Simulation summary

Task: estimate the PBE+D3(BJ) result for a neutral vacant In site in Al1 Ga1 In2 O6 (space group P-6m2) (30-atom simulation cell, with respect to the elemental phases) (remark: doubtful: it includes the strain energy of another functional's geometry).
Answer: formation energy 9.08 eV